{"compound": "SiO2 on the polar faces of 4H-SiC", "system": "Si atom (bonded to 1 H at 1.70 Å and 3 C at 1.80 to 1.83 Å; bonded to the added H; 6.1 Å into the 4H-SiC from the interface at the Si face (0001) of 4H-SiC) at interstitial H (charge +1; 4.5 Å into the 4H-SiC from the interface at the Si face (0001) of 4H-SiC) in a stack", "method": "PBEsol ΔSCF on HSE06 geometries", "remark": "atoms' shifts narrowly missed their lab check; one small model of the interface; the frozen core made Si's shifts 12% too large in test molecules", "Si 2p core-level shift relative to the mean binding energy inside defect-free 4H-SiC [eV]": 1.09, "ΔE_init(Si 2p) relative to the mean binding energy inside defect-free 4H-SiC [eV]": 1.22, "screening contribution to the Si 2p binding-energy shift, referenced to the average peak position inside the 4H-SiC without the defect [eV]": -0.13}
{"compound": "isolated neutral Li–B atom pair", "system": "lowest of the calculated electronic states", "method": "scalar-relativistic r2SCAN", "HOMO level at 0.25 Å separation [eV]": -8.91, "HOMO level at 0.3 Å separation [eV]": -8.20, "HOMO level at 0.35 Å separation [eV]": -7.70, "HOMO level at 0.4 Å separation [eV]": -7.31, "HOMO level at 0.45 Å separation [eV]": -7.01, "HOMO level at 0.5 Å separation [eV]": -6.77}
{"compound": "the gas-phase ion-pair formation e⁻ + COS → CO⁺ + S⁻ + e⁻", "method": "CCSD(T)//ωB97X-D3(BJ)", "remark": "not checked against measurements", "0 K thermochemical limit for the reaction [eV]": 15.03}
{"compound": "GaN", "space_group": "P63mc", "system": "wurtzite structure, in shear on (0001) along [2-1-10], other stresses relaxed", "method": "r²SCAN", "d_min(Ga–N) at peak stress (neighbor pairs of the unstrained lattice) [Å]": 1.92, "length of the longest original Ga–N bond at the stress maximum [Å]": 2.03}
{"compound": "adsorbed SiI3CH2CHCH2 on Ni/Si-terminated NiSi(111)", "method": "rev-vdW-DF2", "nearest-neighbour C_ads–Si_surf distance [Å]": 1.93, "internal C-C bond length of the adsorbate [Å]": 1.54, "C-Si bond length of the adsorbed species [Å]": 1.90, "longest intra-adsorbate Si-I bond length [Å]": 2.48}
{"compound": "fluorinated monoclinic HfO2(-111), with 18.3 F per nm²", "system": "etch step *HfF5 + *O + HF(g) + HF(g) → *HfF5-F + *O-H + HF(g) (HF splitting its H-F bond over HfF5 and O, with a second HF as the proton's relay), 1.31 nm² cell", "method": "r2SCAN+rVV10", "remark": "not checked against measurements; other bonds change too; the barrier may be largely the molecule's release from another site; the product isn't quite the equation's; the surface is metastable, as it has a lower form", "reverse barrier from an intermediate [eV]": 0.52}
{"compound": "mono-H-terminated Si(111), one H per top-layer Si", "system": "etch step (*Si)SiCl3 + Cl(g) → *Si• + SiCl4(g) (Cl• breaking the last Si-Si back bond), lateral cell area of 1.15 nm²", "method": "r2SCAN+rVV10", "remark": "not checked against measurements", "energy change on desorption of the gaseous product [eV]": 0.31}
{"compound": "gas-phase electron-impact dissociative ionization e + SbOBr3 → SbBr3⁺ + O + 2e", "method": "CCSD(T)//ωB97X-D3(BJ)", "remark": "not checked against measurements", "0 K thermochemical limit for the reaction [eV]": 12.23}
{"compound": "bare TiN(100)", "system": "reaction [C2H3O2]* + Ru(C6H6)(chd) → [C2H3O2]Ru(C6H6)* + chd (Ru(C6H6)(chd) = (benzene)(1,3-cyclohexadiene)ruthenium) at a full inhibitor layer of acetic acid (bound by AcOH → C2H3O2* + ½ H2; 5.6 per nm²), 1.78 nm² cell, gas at 10 Pa", "method": "transition-state theory on r2SCAN+rVV10", "remark": "not checked against measurements; a higher saddle may lie on the way; a spectator ligand has slipped on or left its metal; from a constrained structure, not a true saddle; the constraint may raise the top; with estimated vibrations", "log10 of net reaction events per site per second at 150 °C, disregarding competing reactions": -47.4, "log10 of net reaction events per site per second at 250 °C, disregarding competing reactions": -38.5, "log10 of net reaction events per site per second at 350 °C, disregarding competing reactions": -32.5}
{"compound": "isolated neutral Mo–Au atom pair", "system": "projectile: Mo, target: Au at rest, energy: lab frame, scattering: classical, potential: repulsive part, state: lowest found", "method": "scalar-relativistic r2SCAN", "remark": "not checked against measurements", "−(1/N)(dE/dx)_n at E = 149 eV [eV Å²]": 341, "−(1/N)(dE/dx)_n at E = 446 eV [eV Å²]": 673, "−(1/N)(dE/dx)_n at E = 1487 eV [eV Å²]": 1320, "−(1/N)(dE/dx)_n at E = 4461 eV [eV Å²]": 2230}
{"compound": "Cl-loss channel forming PFCl⁻ in DEA to gaseous PFCl2", "method": "ωB97M-V//ωB97X-D3(BJ)", "remark": "not checked against measurements", "0 K thermochemical limit for the reaction [eV]": 2.31}
{"compound": "gaseous GaH(AsH3)⁺", "system": "doublet, cation of: (arsine)hydridogallium", "method": "ωB97X-D3(BJ)", "ZPE correction [eV]": 0.824, "minimum harmonic frequency ω_min [cm-1]": 40, "highest ν_harm [cm-1]": 2386}